Calculated properties

Compound & Symmetry & System & Method & Work function [eV] \\
\hline
WRh5(10-10) surface & P-62m, hexagonal & 12.2 Å slab & HSE06 & 4.24 \\
AuCu5Sn6(11-20) surface & R-3, rhombohedral & 10.8 Å slab & PBEsol & 4.40 \\